r2SCAN+rVV10 predicts that a Si dangling bond (backed by one Ge, one O and one Si) near the interface of HfO2/SiO2 on Si0.75Ge0.25(001) strained to Si (0.6 Å into the Si0.75Ge0.25 from interface 1, the upper (001) face of Si0.75Ge0.25 against SiO2, total charge 0, reaction: Si-F + H2O → Si-OH + HF) (remark: one path at one site in one model; not checked against measurements) has an EIS − [E(neutral passivated site) + E(H2O, gas)] of -1.85 eV and a final-state energy EFS measured from the neutral passivated site and gas-phase H2O at infinite separation of 0.01 eV.
HSE06 gives a Si dangling bond (backed by three Si, a centre of the Pb family) near the interface of Si2N2O layer on Si(001) (0.8 Å into the Si from interface 1, total charge 0, reaction: Si-H + H2O → Si-OH + H2) (remark: one path at one site in one model; the bonds that change differ from those named; not checked against measurements) an EIS − [E(neutral passivated site) + E(H2O, gas)] of 0.20 eV, an energy of the transition state with respect to a lone neutral passivated site and a free H2O molecule of 2.30 eV and a final-state energy EFS measured from the neutral passivated site and gas-phase H2O at infinite separation of 0.10 eV.